compound  symmetry  system  method  remark  result
Mg$_{3}$Sc$_{4}$Ru  P4/mmm  neutral hydrogen interstitial, 32-atom cell, from the pure elements  r2SCAN+SOC  doubtful: it includes the strain energy of another functional's geometry  ΔE$_{f}$ -0.5 eV
V$_{5}$B$_{2}$Ge  I4/mcm  neutral vacancy on the vanadium sublattice (14-fold site), 32-atom cell, from the pure elements  HSE06 hybrid DFT  doubtful: it includes the strain energy of another functional's geometry  ΔE$_{f}$ 3.9 eV
Mn5Si3-type Ti$_{5}$Si$_{3}$  -  titanium-site silver (8-fold site), 1 in 30  r2SCAN meta-GGA  -  substitution energy 2.7 eV
Ru$_{3}$CuAl$_{2}$  P-3m1  (11-20) surface, 8.4 Å film  HSE06 hybrid DFT  -  calculated bandgap energy 0.0 eV
RuRh  -  (10-11)-oriented film, about 9 Å thick ({20-21} on the underlying hexagonal axes), with Ni for the outermost Rh  r2SCAN meta-GGA  -  calculated bandgap energy 0.0 eV
TiCl$_{2}$  R3m  -  r2SCAN+D3(BJ)  -  effective mass of electrons 1.23 m_e
TiVRu  I4mm  -  optB88-vdW  -  near-Fermi-level density of states (DOS, window half-width ≈ 0.4 eV) 0.580 states/eV per atom
Hg$_{2}$Mo$_{2}$O$_{7}$  P-1  mercury-site silver (site 2 of 2), 1 in 8  r2SCAN meta-GGA  -  total magnetic moment per cell 1 μ_B; highest spin magnetic moment among all atomic sites 0.175 μ_B
MgAg5Ga6  C2/m  (010) surface, 8.8 Å film  r2SCAN+D3(BJ)-ATM  -  electron work function 4.3 eV
Ga$_{2}$Al$_{2}$P$_{3}$Sb  P3m1  neutral aluminum on the antimony site, 32-atom cell  r2SCAN meta-GGA  doubtful  total magnetic moment per cell 0.221 μ_B; highest spin magnetic moment among all atomic sites 0.038 μ_B
Ba2Cu2O3  C2/m  -  SG4  -  bulk modulus K 49 GPa
PtGeSb  P2$_{1}$/c  -  PET-MAD-S 1.6 (machine-learned potential)  -  volume 21 Å³/atom
SrCa$_{2}$Au  P4mm  (110) surface, 10.6 Å film  vdW-DF3-opt2  -  electron work function 3.0 eV
MoReS$_{3}$Se  Pmm2  rhenium-site bismuth (next to 4 S and 2 Se), 1 in 4  r2SCAN meta-GGA  doubtful: it includes the strain energy of another functional's geometry  substitution energy 2.9 eV
CdZn$_{2}$S$_{2}$Te  P3m1  -  GGA-PBEsol  -  calculated largest eigenvalue gap in the neighborhood of the Fermi level 0.226 eV; calculated E$_{gap}$ (HOMO-LUMO) 0.226 eV
In$_{2}$Ga$_{3}$P$_{2}$As$_{3}$  Cm  -  r2SCAN meta-GGA  -  a-axis length 7.051 Å; lattice constant b 4.072 Å; lattice constant c 16.84 Å
BaOs$_{4}$Sb$_{12}$  Im-3  neutral vacancy on the osmium sublattice, 34-atom cell  GGA-PBEsol  -  near-Fermi-level density of states (DOS, window half-width ≈ 0.4 eV) 0.487 states/eV per atom
Cu$_{4}$CrSe$_{4}$  I-42m  neutral copper on the chromium site, 36-atom cell  r2SCAN meta-GGA  -  mean outward displacement of first-shell atoms from the defect site 0.055 Å; largest displacement magnitude among host-lattice atoms 0.089 Å
LaRh$_{6}$Ge$_{3}$As  P-6m2  germanium-site zinc, 1 in 9  HSEsol  -  near-Fermi-level density of states (DOS, window half-width ≈ 0.4 eV) 0.273 states/eV per atom
Cs$_{3}$BAs$_{2}$  C2/c  (110) surface, 13.5 Å film  EV93  -  EA 1.5 eV
Fe$_{2}$Co$_{3}$Ni$_{4}$  C2/m  -  GGA-PBEsol  -  lowest optical phonon frequency at Γ (imaginary shown as negative) 172.1 cm^-1
GaSe  -  sheet  SCAN  -  ionization potential 6.0 eV
InAl$_{3}$GaSb$_{5}$  Cm  -  r2SCAN+D4  doubtful  589 nm extinction coefficient 0.692
CaTaNO2  I4/mcm  W substituting for Ta, 1 in 8  SOGGA  doubtful  total magnetic moment per cell 0.333 μ_B; highest spin magnetic moment among all atomic sites 0.201 μ_B